HfZrO4 (Pc), Fe on Hf's site, net spin 5 μB at charge +1 and 6 μB at charge 0
functional: HISS
remark: the same atoms are lower as another defect; the spin is unsure; the host also self-traps holes; such barriers missed their lab check, and real ones can be far lower
classical barrier for hole capture at charge state 0 (configuration-coordinate diagram): 0.02 eV
hole capture barrier from Marcus theory (initial charge state 0): 0.04 eV

cubic diamond (C), H_i-Mg_C pair, charge 0, spin 1/2, about Cs symmetry, nucleus: H with 1 C at 1.04 Å and 1 Mg at 1.56 Å, part of the defect, 2.41 Å from the atom with the most spin
functional: DD-PBE0 on HSE06 geometries
¹H Fermi contact coupling: -1.49 MHz
¹H anisotropic hyperfine constant b (A∥ = a + 2b): -3.40 MHz
spin density integrated over the atom's Voronoi cell: 0.012 electrons

amorphous phase of In-Ga-Zn-O with 1:3:6 cation stoichiometry, Zn atom (bonded to 4 O; 2.95 Å from the defect) at an O vacancy holding one H (charge -1; as H on metal; the missing O was bonded to 1 In, 1 Ga and 2 Zn; nearest metals Zn at 1.6 Å, Zn at 1.8 Å, Ga at 2.2 Å, In at 2.3 Å and Zn at 2.6 Å)
functional: DFT (r2SCAN)
remark: such values missed their lab check; a learned potential made the glass; it may ionize in a larger cell; metals trap two of the electrons, and in HSE06 such forms are almost never as stable as charge +1
zinc-67 quadrupolar coupling C_Q: 18.8 MHz
EFG asymmetry parameter η: 0.22

h-BN, Be_B-Al_B pair, at the measured lattice, charge +1, spin 1, about C1 symmetry, nucleus: B with 3 N at 1.42 to 1.44 Å, 3.18 Å from the atom with the most spin
functional: hybrid DFT (HSE06)
C_Q(¹¹B): 3.72 MHz
EFG asymmetry parameter η: 0.06
spin density integrated over the atom's Voronoi cell: -0.024 electrons
s-orbital spin population in the atom's PAW sphere: -0.005 electrons
l = 1 component of the spin population in the atom's PAW sphere: -0.024 electrons

Si DB backed by three C atoms near the interface of SiO2 with the polar faces of 4H-SiC, interface model 3, 0.6 Å into the 4H-SiC from interface 1, the Si face, (0001), of 4H-SiC against SiO2, total charge 0, reaction: Si• + NH3 → Si-NH2 + H
functional: RPBE
remark: one path at one site in one model; the bonds that change differ from those named; the released atom ends up bonded, not free; not checked against measurements
relative energy of the initial state (zero: separated neutral dangling bond and NH3 gas molecule): -0.31 eV
apparent activation energy relative to the separated neutral dangling bond and gas-phase NH3: 0.41 eV
energy of the reaction-path end point relative to the neutral dangling bond and NH3 at infinite separation: -1.01 eV

4-atom In nucleus on a Rh(111) substrate, non-reacted adsorption configuration
functional: r²SCAN+rVV10
remark: this method missed its lab check; the slab's magnetism may be an artefact
energy of the non-flat (heaped or upright) geometry referenced to the flat-lying geometry: 1.37 eV

amorphous Hf2Si2O5N2, one triplet O2 molecule, at one cell's bottleneck, in a ring of 2 Hf, 4 Si, 2 N and 4 O atoms, centred 1.84 Å from the nearest atom of the undisturbed glass, closest contact O to O 2.32 Å
functional: r²SCAN+rVV10
remark: not checked against measurements; a learned potential made the glass; the search can miss sites where the gas takes an electron or reacts; for the intact gas, which may also react with the glass; the gas is partly an ion, which semilocal DFT favours; some of the gas's spin passes to the glass
diffusion barrier (highest point on the lowest-barrier path through the glass, relative to the lowest-energy site): 2.37 eV

near-interface Si vacancy in HfO2/Si(001), 0.3 Å into the Si from interface 2, the lower (001) face of Si against HfO2, at a site bonded to 2 O + 2 Si
functional: DFT (r2SCAN)
remark: one site in one model; includes a wider rearrangement of the stack; not converged with the cell's size; the same calculation in HSE06 missed its lab check
effective correlation energy U_eff at charge state -1: 0.94 eV
effective correlation energy U_eff at charge state -2: -1.05 eV

3C-SiC (F-43m), B on C's site next to B on Si's site, 3C polytype, charge -1, spin 1/2, about C3v symmetry, nucleus: Si with 4 C at 1.88 to 1.89 Å, 4.79 Å from the atom with the most spin, mean of 3 alike
functional: PBEsol on HSE06 geometries
spin density integrated over the atom's Voronoi cell: 0.003 electrons

amorphous In-Ga oxide (In:Ga = 1:5), O atom (bonded to 1 In and 2 Ga; 3.91 Å from the defect) at interstitial H (charge +1; as a hydroxyl; nearest metals Ga at 2.5 Å, Ga at 2.6 Å, In at 2.7 Å, Ga at 3.2 Å and Ga at 3.4 Å)
functional: HSE06 on r²SCAN geometries
remark: such values missed their lab check; a learned potential made the glass; includes a lasting rearrangement of the glass
nuclear quadrupole coupling constant C_Q of ¹⁷O: 4.83 MHz

gas-phase formation of Mo(CH3S)Cl3 and HCl from MoCl4 and CH3SH by protonolysis
functional: transition-state theory with Eckart tunneling on ωB97M-V//ωB97X-D3(BJ)
remark: this method missed its lab check on rates
base-10 logarithm of the high-pressure-limit probability of reaction per collision at 100 °C: -8.5
base-10 logarithm of the high-pressure-limit probability of reaction per collision at 200 °C: -7.7
base-10 logarithm of the high-pressure-limit probability of reaction per collision at 300 °C: -7.1
base-10 logarithm of the high-pressure-limit probability of reaction per collision at 400 °C: -6.7

N2H4* → NH2NH* + H* step on the (0001) facet of Ru precovered with 1.3 COD per nm², 1.59 nm² cell, cod: 1,5-cyclooctadiene
functional: optB88-vdW//rev-vdW-DF2
remark: the same calculation in rev-vdW-DF2 missed its lab check on clean surfaces' barriers
activation energy from the adsorbed reactant: 0.84 eV
E_a,rev (from separately adsorbed products): 1.67 eV

monoclinic HfO2 (P21/c), Ta on Hf's site next to Y on Hf's site, charge +1, spin 1/2, about C1 symmetry
functional: DD-PBE0 on HSE06 geometries
net unpaired spin on all hafnium atoms combined: -0.03 electrons
net unpaired spin on all oxygen atoms combined: 1.04 electrons
net unpaired spin on all tantalum atoms combined: 0.00 electrons
net unpaired spin on all yttrium atoms combined: 0.00 electrons

amorphous In-Ga-Zn oxide (In:Ga:Zn = 1:2:1), O atom (neighbours Ga at 1.88 Å (which has 4 O), In at 2.07 Å (4 O), Zn at 2.09 Å (4 O), Ga at 2.11 Å (5 O); 2.47 Å from the defect) at an O vacancy (charge +2; the missing O was bonded to 2 In, 1 Ga and 1 Zn; nearest metals Ga at 2.1 Å, In at 2.3 Å, Zn at 2.6 Å, In at 3.1 Å and Zn at 3.3 Å), 1 eV broadening, energy scale calibrated to ZnO's measured peak
functional: r²SCAN with half a core hole
remark: such values missed their lab check; a learned potential made the glass
O K-edge absorption threshold (taken at a cross-section of 0.25 Mb): 532.02 eV
normalized first moment of the O K-edge XAS spectrum over 528–548 eV: 538.94 eV
O K-edge XAS peak position (1st of 4 peaks): 535.4 eV
absorption peak position E_peak at the O K edge (peak 2 of 4): 537.5 eV
position of the 3rd of 4 oxygen K-edge X-ray absorption peaks: 540.8 eV
O K-edge XAS peak position (4th of 4 peaks): 545.1 eV

Ta-terminated (0001) face of θ-TaN, ordered monolayer of the amine C4H11N (R-NH2 → RNH2*, R = butyl)
functional: optB88-vdW on rev-vdW-DF2 geometries
remark: not checked against measurements; the uncoated surface has a lower, rebuilt form; a small difference, which magnifies errors
energy change per molecule added on taking the packing density from 3.84 to 4.48 per nm² (negative if energy is released): -1.4 eV
energy change per molecule added on taking the packing density from 4.48 to 5.38 per nm² (negative if energy is released): -1.0 eV

α-cristobalite SiO2(101) surface with 4.9 single silanol groups per nm², band of the Si-O stretch of OH bonded to Al and Si (one mode per cell) at the reacting site after the step Al-O-H* + HfCl4 → Al-O-HfCl3* + HCl (earlier: AlMe3 monomer binds at O-H and loses Me as CH4, then H2O replaces the grafted group's Me with OH, releasing CH4 (twice)), A_cell = 1.6 nm²
functional: DFT (PBEsol)
remark: the product may have lower forms
bond length averaged over the stretching bonds: 1.683 angstrom

monoclinic ZrO2, V_O-Ta_Zr pair, charge -1, on the O site with 4 Zr at 2.15 to 2.27 Å, atom: O with 1 Ta at 2.01 Å and 2 Zr at 2.05 to 2.10 Å, 2.0 Å from the defect
functional: PBEsol ΔSCF on r²SCAN geometries
remark: such values missed their lab check
O 1s BE shift referenced to the same crystallographic site in the pristine host: 0.19 eV
O 1s core-level shift with respect to the site-averaged pristine bulk value: -0.03 eV

bare Ta(110), C atom (bonded to 3 H and C) of intact adsorbed acetic acid, coverage 0.81 per nm²
functional: PBEsol ΔSCF on r²SCAN+rVV10 geometries
remark: not checked against measurements; at best metastable, as a reacted form is lower
C 1s CLS (reference: C bonded to 3 H and C in AcOH gas, adsorbate-free surface WF added): -1.23 eV

ZnInGaO4 (R3m, no. 160), As_Ga center, ordered host, 1×10²⁰ defects per cm³ in charge state 0
functional: HSE06 (partly with r²SCAN force constants) + T-matrix and Boltzmann transport
remark: the same calculation in r2SCAN missed its lab check; the real, disordered material conducts heat much less well
mean phonon-defect scattering rate at 0.5 THz (force-constant perturbation only): 0.072 ns⁻¹
mean phonon-defect scattering rate at 1 THz (force-constant perturbation only): 1.6 ns⁻¹
mean phonon-defect scattering rate at 1.5 THz (force-constant perturbation only): 17 ns⁻¹

the reaction Ir(acac)3* → Ir(acac)2* + acac* on Ir(211) precovered with 4.4 Al per nm², 1.82 nm² cell, acac: acetylacetonate
functional: RPBE//rev-vdW-DF2
remark: DFT didn't follow the whole path; the reactant is unbound in this method, so this means little
activation energy from the adsorbed reactant: 0.19 eV

MoS2, PKA on the Mo sublattice, 2H polytype, 6 S bonds, 150-atom cell, 0 K, lattice relaxed with r2SCAN+rVV10, recoil direction [-1 0.52 0.48 0.11], 36° from a bond, straight path passing 0.9 Å from the Mo atom 3.0 Å ahead, single trajectory, initial kinetic energy 32.6 eV
functional: r²SCAN molecular dynamics
potential energy relative to the perfect crystal at 69.84 fs: 23.54 eV
potential energy relative to the perfect crystal at 102.45 fs: 21.41 eV
potential energy relative to the perfect crystal at 152.5 fs: 23.55 eV
potential energy relative to the perfect crystal at 226.63 fs: 21.64 eV
potential energy relative to the perfect crystal at 340.13 fs: 21.15 eV
potential energy relative to the perfect crystal at 510.38 fs: 18.15 eV

Ca,Ta-codoped polar orthorhombic Hf0.5Zr0.5O2 (Pca2₁) with 3.12% Ca and 6.25% Ta on the cation sites, σ = 0, Zr15Hf14Ta2CaO64 SQS (one configuration), monodomain, direction 1 = longest axis, direction 3 = +P defined from the fluorite structure
functional: r²SCAN+rVV10
remark: not checked against measurements
stiffness coefficient C11: 383 GPa
stiffness coefficient C22: 394 GPa
stiffness coefficient C33: 381 GPa
stiffness coefficient C23: 128 GPa
stiffness coefficient C13: 113 GPa
stiffness coefficient C12: 149 GPa

pre-reaction complex of the gas-phase ligand exchange HfH2I2 + SiH4 → HfH3I + SiH3I, 2S+1 = 1
functional: r²SCAN-D4//ωB97X-D3(BJ)
remark: not checked against measurements
enthalpy relative to the separated reactants at 298 K: -39.1 kJ/mol

the reaction SiI2* → SiI* + I* on Co/Si-terminated CoSi2(110)
functional: RPBE//rev-vdW-DF2
remark: an adsorbate has partly split
activation energy from the adsorbed reactant: 0.20 eV